HSE06 gives a neutral O vacancy (6-fold site) in Na2ScCrO4 (space group P2/m) (32-atom cell, from the pure elements) a defect formation enthalpy ΔH$_{f}$ of 6.08 eV.

WC predicts that monoclinic Cs$_{2}$Se$_{4}$SrZn$_{2}$ (space group C2/m, no. 12) has an effective mass of electrons of 0.21 m₀.

r2SCAN gives a (11-20) slab of trigonal AgPdSn$_{2}$ (space group P-3m1, no. 164) (film thickness 10.4 Å) an average nearest-neighbor distance ⟨d$_{NN}$⟩ of 2.715 angstrom, a slab thickness d between the centres of the outermost atoms of 8.389 angstrom and a minimum nearest-neighbour distance of 2.663 angstrom.

PBEsol predicts that orthorhombic Al$_{3}$As$_{2}$GaSb$_{2}$ (space group Cmm2, no. 35) has a hole effective mass (harmonic mean over directions) of 0.142 m₀, a VRH shear modulus G of 33.81 GPa, a polycrystalline Young's modulus (Hill) of 85.63 GPa, a highest phonon frequency at q = 0 for the cell used in the calculation of 353.0 cm-1, a ΔE$_{mix}$ vs. P-43m Al$_{3}$GaSb$_{4}$ and P-43m Al$_{3}$GaAs$_{4}$ of 32.60 meV per atom and a ν (Hill average) of 0.266.

HSE06 gives a (100) slab of orthorhombic BeHgS$_{3}$Zn (space group Imm2, no. 44) (film thickness 5.6 Å) a theoretical min. direct gap of 2.394 eV.

PBEsol predicts that CaNiPN (space group P4/nmm) has a theoretical bandgap energy of 0.00 eV.

PBEsol predicts that a (10-10) slab of hexagonal La$_{3}$Ni$_{2}$RhSn$_{3}$ (space group P-62m, no. 189) (film thickness 6.4 Å) has a work function φ of 2.63 eV.

MEAM (force field) gives rhombohedral CoPt$_{4}$ (space group R-3m, no. 166) an elastic stiffness constant C$_{44}$ of 65.10 GPa, a ν (Hill average) of 0.378, a longitudinal wave velocity of the polycrystalline aggregate of 4.383 km/s, a v$_{t}$ (polycrystal) of 1.944 km/s and a Debye temperature Θ$_{D}$ from the average sound velocity of 267.9 K.